Calculated properties

r2SCAN+rVV10 predicts that a Cl atom (in Cl3W; bonded to W, and to W of the surface; one of 2 alike) of the adsorbed product of the step WCl4* → WCl3* + Cl* (earlier: WCl5 dissociates at its bond to Cl) on clean W(110) (surface coverage 0.88 nm⁻²) (remark: the product may have lower forms) has a d_Cl-W of 2.44 Å, a r(Cl_ads–W_surf) of 2.63 Å and a height relative to the topmost heavy atom of the surface before adsorption of 2.7 Å. r2SCAN+rVV10 predicts that SiH2I2 adsorbed on bare Pt(111) (coverage 0.94 per nm², reacted: split into SiH (on Pt), H (on Pt) and 2 × I (on Pt), 1 Si-H and 2 I-Si bonds opened) (remark: this method missed its lab check) has an adsorption energy of the reacted state relative to the gas-phase molecule (negative if exothermic) of -5.02 eV. HISS predicts that interstitial H in amorphous In-Sn oxide (In:Sn = 5:1) (155-atom sample no. 1, Fermi level at the conduction band minimum, against ½H2) (remark: a learned potential made the glass; not checked against measurements; includes a lasting rearrangement of the glass) has a most-stable-site formation energy (charge -1, OH plus two adjacent trapped electrons) of 0.32 eV. DFT-r2SCAN gives IrAl3 (P63/mmc) (Na3As-type structure, in tension along [2-1-10], other stresses relaxed) a deformation energy ΔE at 1% strain in tension of 0.6 meV per atom and a deformation energy ΔE at 2.5% strain in tension of 3.9 meV per atom. DFT-r2SCAN predicts that an ordered alloy with Cl substituting for 1 of 8 N atoms in titanium(III) nitride (Fm-3m, no. 225) (neutral Ti8N7Cl cell of symmetry Fm-3m, in tension along [100], other stresses relaxed) has a σ_true at 15% tensile strain of 26.2 GPa, a σ_true at 17.5% tensile strain of 26.3 GPa, a σ_true at 20% tensile strain of 25.7 GPa and a σ_true at 22.5% tensile strain of 25.0 GPa. PBEsol (partly with r2SCAN force constants) + T-matrix and Boltzmann transport predicts that Fe_Sn in rutile tin(IV) oxide (P42/mnm, no. 136) (defect conc. 1E20/cm3, q = -1, 5 unpaired e⁻, directional avg., excl. free-carrier scattering) (remark: the same calculation in r2SCAN missed its lab check on dopants that give free carriers; the defect's scattering is probably a little low; leaves out scattering by the defect's spin or reorientation) has a lattice thermal conductivity at 300 K with a boundary scattering length of 20 nm of 10.4 W/mK, a lattice thermal conductivity at 300 K with a boundary scattering length of 100 nm of 19.2 W/mK and a lattice thermal conductivity at 300 K with a boundary scattering length of 1000 nm of 29.0 W/mK. ωB97M-V/SMD//B3LYP-D4 predicts that the first intermediate along the water-hydrolysis pathway of the Si-Ge bond of Si(OH)F2-GeH3 (SiGe cluster) in aqueous solution (3 further explicit waters, in pure water, associative path; at this point: adduct) has a Wiberg bond order between the central Si and the leaving Ge of 0.87, an intrinsic atomic orbital partial charge on the central silicon atom of 1.62 e and an IAO partial charge of the leaving germanium atom of 0.12 e. DD-PBE0 + transition-state theory with r2SCAN prefactors gives Cl on O's site in amorphous In-Ga-Zn oxide (In:Ga:Zn = 1:3:2) (mean over sites) (remark: a learned potential made the glass; not checked against measurements; a lower hop is often missed; one hop doesn't show how mobile it is) a log10 of the lowest-barrier hop rate per second, charge +1, Cl moving to another site, at 100 °C of -6.2, a log10 of the lowest-barrier hop rate per second, charge +1, Cl moving to another site, at 250 °C of -0.7 and a log10 of the lowest-barrier hop rate per second, charge +1, Cl moving to another site, at 400 °C of 2.4. r2SCAN+rVV10 gives a gain peak (mostly the O-H stretch of OH bonded to Hf) in the infrared difference spectrum (after less before, reacting groups only, field normal to the surface, 20 cm-1 line width) of the step Hf-O-H* + SiH(NMe2)3 → Hf-O-SiH(NMe2)2* + HNMe2 (earlier: HfCl4 binds at O-H and loses Cl as HCl, then H2O replaces the grafted group's Cl with OH, releasing HCl (three times)) on low-cristobalite SiO2(101) (single-silanol coverage: 4.9 nm⁻²) (1.6 nm² surface cell) (remark: such values missed their lab check in r2SCAN+rVV10; the product may have lower forms) a harm. freq. of 3894 cm⁻¹. binary-encounter-Bethe (BEB) theory on G0W0 levels//ωB97X-D3(BJ) predicts that gaseous Ta(NtBu)(NMe2)3 (name: (tert-butylimido)tris(dimethylamido)tantalum) (remark: not checked against measurements) has a maximum total EI cross section of 46.8 Å² and an electron energy at the peak of the ionisation cross section of 72 eV. DFT-HSE06 predicts that Mn_i in alpha-aluminium trifluoride (remark: a lower state may be missing; a charge may not be stable; the carriers may be the host's own; the guest may have taken a host atom's site; this method missed its lab check) has a maximum stable charge state of 4 e. DFT-PBEsol gives the band of the umbrella of SiH3 bonded to Si (2 modes per cell) at the reacting site after the step Si2H6(g) → SiH3* + SiH3* (at the two atoms of one dimer (bare Si and bare Si)) on otherwise H-terminated Si0.75Ge0.25(001)-(2×1) (2.4 nm² surface cell) (remark: not checked against measurements; the product may have lower forms; rough, from few k-points) an IR band intensity per simulation cell (sum over both field directions parallel to the surface) of 270 km/mol.